Calculations on GeOSe (space group P21/c) with r2SCAN and r2SCAN+rVV10 yield a high-frequency dielectric constant ε∞ of 4.65, an ε_ionic of 2.77, a real part of the refractive index of 2.16, an optical birefringence of 0.619, a normal-incidence reflectivity from ε∞ of 0.134 and an electronic polarizability of 8.54 Å³ per formula unit. Calculations on kesterite silver zinc tin sulfide with r2SCAN meta-GGA yield a single-axis rms displacement u_rms (Ag, 298 K) of 0.178 Å, a single-axis rms displacement u_rms (Zn, 298 K) of 0.127 Å, a single-axis rms displacement u_rms (Sn, 298 K) of 0.107 Å and a single-axis rms displacement u_rms (S, 298 K) of 0.123 Å. With r2SCAN+rVV10 and r2SCAN, we obtain for TlDyTe2 (space group No. 166) a dimensionless Fröhlich coupling strength for electrons of 1.87, a polaron binding energy for electrons of 30 meV, an αh of 0.831, a h⁺ polaron binding energy of 13 meV, a polaronic hole mass of 0.23 m_e and a mean LO phonon frequency ωLO of 16 meV. Calculations on CdAl4P4Se (space group No. 160) with r2SCAN meta-GGA yield a formation energy of -0.72 eV/atom.